Computed values

When the (Zn_Cu–Na_Cu) defect complex in cuprite (red copper oxide) (charge +1, atom: Na with 2 O at 2.11 to 2.12 Å, part of the defect) is calculated with HSE06 ΔSCF on r²SCAN geometries (remark: such values missed their lab check, which had only other elements), the Na 1s XPS chemical shift vs. Na on the Cu site (q = 0) is 0.60 eV.